{"formula": "YSiB₃O₈", "sg": "P2₁2₁2₁, #19", "xc": "r²SCAN", "energy above competing phases [meV/atom]": 6}
{"formula": "SnSbTe", "sg": "P3̄m1, #164", "xc": "r²SCAN", "energy above competing phases [meV/atom]": 20, "states at Fermi level [per eV per atom]": 0.11}
{"formula": "Y₂BiThO₄", "sg": "P4/mmm, #123", "xc": "r²SCAN", "energy above competing phases [meV/atom]": 18, "states at Fermi level [per eV per atom]": 0.08}
{"formula": "MgGa₂", "sg": "P6̄2m, #189", "xc": "r²SCAN", "energy above competing phases [meV/atom]": 31}
{"formula": "Ag₂FeGaTe₄", "sg": "P4̄m2, #115", "xc": "r²SCAN+rVV10", "energy above competing phases [meV/atom]": 56}
{"formula": "LiCa₂ScO₄", "sg": "I4/mmm, #139", "xc": "r²SCAN", "energy above competing phases [meV/atom]": 77}
{"formula": "LiPdGa", "sg": "Pnma, #62", "xc": "r²SCAN", "energy above competing phases [meV/atom]": 12, "states at Fermi level [per eV per atom]": 0.22}
{"formula": "Cs₃SbSe₄", "sg": "R3c, #161", "xc": "r²SCAN+rVV10", "energy above competing phases [meV/atom]": 29}
{"formula": "KH₄ClF₄", "sg": "P2, #3", "xc": "r²SCAN+rVV10", "energy above competing phases [meV/atom]": 22}
{"formula": "Nd₂TiO₂Se₃", "sg": "Cmcm, #63", "xc": "r²SCAN", "energy above competing phases [meV/atom]": 35}
{"formula": "Th3Si(P2O7)4", "sg": "P1", "xc": "r²SCAN", "energy above competing phases [meV/atom]": 34}
{"formula": "ZnInGaSe₄", "sg": "I4̄, #82", "xc": "r²SCAN", "energy above competing phases [meV/atom]": 4}
{"formula": "K₈Li₆Be₆GeF₃₀", "sg": "P3, #143", "xc": "r²SCAN+rVV10", "energy above competing phases [meV/atom]": 30}
{"formula": "WO₃ (tungstia)", "sg": "Cc, #9", "xc": "r²SCAN", "energy above competing phases [meV/atom]": 25}
{"formula": "KBaInAs₂", "sg": "Ima2, #46", "xc": "HSE06", "energy above competing phases [meV/atom]": 14}
{"formula": "BeICl", "sg": "Ima2, #46", "xc": "r²SCAN+rVV10", "energy above competing phases [meV/atom]": 31}
{"formula": "Cs₃(PF₆)₂I", "sg": "R3̄c, #167", "xc": "r²SCAN+rVV10", "energy above competing phases [meV/atom]": 13}
{"formula": "Nb3SbS6", "sg": "Cm", "xc": "r²SCAN", "energy above competing phases [meV/atom]": 38}
{"formula": "BeB2", "sg": "Cmcm", "xc": "r²SCAN", "energy above competing phases [meV/atom]": -41, "states at Fermi level [per eV per atom]": 0.08}
{"formula": "KI2O5F", "sg": "Pc", "xc": "r²SCAN+rVV10", "energy above competing phases [meV/atom]": 26}
{"formula": "Si₃P₂", "sg": "C2/m, #12", "xc": "r²SCAN", "energy above competing phases [meV/atom]": 38}
{"formula": "CaTa₂H₆", "sg": "I4/mmm, #139", "xc": "r²SCAN", "energy above competing phases [meV/atom]": 22, "states at Fermi level [per eV per atom]": 0.18}
{"formula": "CuMg₄AsS₃", "sg": "P3m1, #156", "xc": "HSE06", "energy above competing phases [meV/atom]": 43}
{"formula": "Hg3(SO4)S2", "sg": "R3m", "xc": "rev-vdW-DF2", "energy above competing phases [meV/atom]": 28}